Computed values

Br-terminated Si(100)-(2×1) (one Br per dimer atom), recoil ejection of Br from the surface, topmost Br, bonded to 1 surface Si atom, initial velocity along the outward normal, 1.18 nm² supercell, T = 0 K by r2SCAN molecular dynamics (remark: this method missed its lab check on differences between elements' cohesive energies) => threshold recoil energy Eth 4.78 eV, ratio of the threshold recoil energy Tth to the fixed-atom removal energy E_rem 1.35
pristine W(110), reaction Hf(NMe2)4 → C8H23HfN4* + H* (by C-H scission; Hf(NMe2)4 = tetrakis(dimethylamido)hafnium) at a full inhibitor layer of 2,2,6,6-tetramethyl-3,5-heptanedione (enol) (bound by Hthd → C11H19O2* + ½ H2; 1.3 per nm²), 1.48 nm² supercell by r2SCAN+rVV10 => C–H distance between the reacting atoms in the transition state 1.83 Å, H–W distance between the reacting atoms in the transition state 1.87 Å, C–W distance between the reacting atoms in the transition state 2.92 Å
reaction CH3C(C)CHC(CH)CH3* + O* → CH3C(CH)CHC(C)CH2* + OH* on the Ru(10-15) surface by optB88-vdW//rev-vdW-DF2 (remark: not checked against measurements) => ΔE of reaction with adsorbates at infinite separation -0.10 eV
amorphous In-Ga oxide (In:Ga = 1:5), Ga atom (neighbours O at 1.89, 1.90, 1.93 and 2.20 Å; H at 1.55 Å; nearest metal Ga at 2.69 Å; 1.55 Å from the defect) at an O vacancy holding one H (charge -1; as H on metal; the missing O was bonded to 3 Ga; nearest metals Ga at 2.1 Å, Ga at 2.2 Å, Ga at 2.3 Å, Ga at 3.1 Å and Ga at 3.7 Å) by r2SCAN ΔSCF (remark: not checked against measurements; a learned potential made the glass; metals trap two of the electrons, and in HSE06 such forms are almost never as stable as charge +1; includes a lasting rearrangement of the glass; without the cell's charged background, about 0.2 eV higher per unit of positive charge) => XPS chemical shift ΔEb of the Ga 2p level relative to its mean in the defect-free film -0.14 eV
an In dangling bond (backed by two P and one O) near the interface of Al2O3 on In-terminated InP(001), 0.4 Å into the InP from interface 2, the lower cation-terminated (001) face of InP against Al2O3, total charge 0, reaction: In• + H2O → In-OH + H by r2SCAN+rVV10 (remark: one path at one site in one model; the released atom ends up bonded, not free; not checked against measurements) => relative energy of the transition state (zero: separated neutral dangling bond and H2O gas molecule) 0.51 eV
zinc-blende aluminum phosphide (No. 216), Cu(Al), defect charge -2, conc. 1E20 cm-3, temp. 300 K, relaxation-time approx., w/o free-carrier scattering by r2SCAN + T-matrix and Boltzmann transport (remark: this method missed its lab check on dopants that give free carriers; the defect's scattering is probably a little low) => frequency below which phonons contribute 50% of κL 2.2 THz, phonon mean free path at 50% cumulative thermal conductivity 260 nm
aqueous oxidation of the Si-Si bond of Si(SiH3)(SnH3)(OH)-SiH3 (a cluster model of SiGeSn) by peracetic acid, microsolvated by 3 additional H2O, c(etchant) = 1 mol/L, oxidation in multiple steps by LC-ωPBE-D3(BJ)/SMD//B3LYP-D4 (remark: this method missed its lab check; the change with temperature is unreliable) => log10 of the Eyring rate constant per bond (s⁻¹) at 80 °C and 1 M etchant -4.5
gas-phase dissociative ionization e⁻ + B(OEt) → B + OEt⁺ (rearranged) + 2 e⁻ by CCSD(T)//ωB97X-D3(BJ) (remark: not checked against measurements) => minimum energy thermochemically required for the reaction at 0 K 12.51 eV
dehydrated a-SiO2 surface carrying free OH groups (1.4 per nm²) alongside strained, exposed Si atoms, C atom (bonded to 2 N, and to Si of the surface) of intact adsorbed 1,3-dimethylimidazol-2-ylidene, adsorbed at a surface density of 0.69 × 10¹⁴ per cm² by HSE06 ΔSCF on r2SCAN+rVV10 geometries (remark: its lab check passed, but had no case like this; one small patch, and a learned potential made the glass; the surface is metastable, as it has a lower form) => BE(C 1s) relative to E_vac of the surface prior to adsorption (single-line experimental calibration) 292.58 eV
amorphous InZnO_x (In/Zn = 1/3), O atom (neighbours Zn at 1.94 Å (which has 4 O), Zn at 1.98 Å (4 O), Zn at 1.99 Å (5 O), Zn at 2.15 Å (4 O); 3.55 Å from the defect) at an O vacancy (charge 0; the missing O was bonded to 4 Zn; nearest metals Zn at 1.5 Å, Zn at 1.9 Å, Zn at 2.2 Å, Zn at 2.3 Å and Zn at 3.3 Å) by HSE06 on r2SCAN geometries (remark: such values missed their lab check; a learned potential made the glass; includes a lasting rearrangement of the glass) => NQCC C_Q for ¹⁷O -2.99 MHz, electric field gradient asymmetry parameter 0.87
gas-phase reaction Pb(OtBu)4 → Pb(OH)(OtBu)3 + Me2C=CH2 by transition-state theory on ωB97M(2)//ωB97M-V (remark: not checked against measurements) => log10 of the first-order rate coefficient at the high-pressure limit, in s⁻¹, at 200 °C -11.3, log10 of the first-order rate coefficient at the high-pressure limit, in s⁻¹, at 300 °C -6.7, log10 of the first-order rate coefficient at the high-pressure limit, in s⁻¹, at 400 °C -3.5
elementary step CHOH* + * → HCO* + H* on Al3Ta(110) with Al termination by rev-vdW-DF2 (remark: this method missed its lab check) => transition-state energy relative to the adsorbed reactant 0.91 eV
the gas-phase ion-pair formation e⁻ + Si5H12 → Si(SiH3)3⁻ + SiH3⁺ + e⁻ by PBE0-D3(BJ)//ωB97X-D3(BJ) (remark: not checked against measurements) => minimum energy thermochemically required for the reaction at 0 K 8.89 eV
amorphous In-Ga-Zn oxide (In:Ga:Zn = 3:1:1), O atom (bonded to 2 In and 2 Ga at 1.99 to 2.38 Å), defect-free, quenched sample 2 by r2SCAN (remark: such values missed their lab check; a learned potential made the glass) => NQCC C_Q for ¹⁷O 2.92 MHz, electric field gradient asymmetry parameter 0.77
amorphous-phase Si4O5N2, one CH4 molecule, at rest in the lowest-energy site of one cell, centered 2.63 Å from the nearest atom of the pristine glass, shortest contact H–O 2.17 Å by r2SCAN+rVV10 (remark: a learned potential made the glass) => guest harm. vib. freq. (13th highest, glass fixed) 190 1/cm, guest harm. vib. freq. (14th highest, glass fixed) 140 1/cm
bare C54-phase TiSi2(001), surface Ti atom (bonded to 8 Si, and to N of the adsorbate; 0.1 Å above the adsorbate-free surface's top heavy atom) beside intact adsorbed NMe3, adsorbed at a surface density of 0.64 × 10¹⁴ per cm² by r2SCAN+rVV10 (remark: the thin slab distorts; the surface is metastable, as it has a lower form) => shortest Ti–Si bond length 2.61 Å, longest Ti–Si bond length 2.95 Å, Ti(surface)-N(adsorbate) bond distance 2.40 Å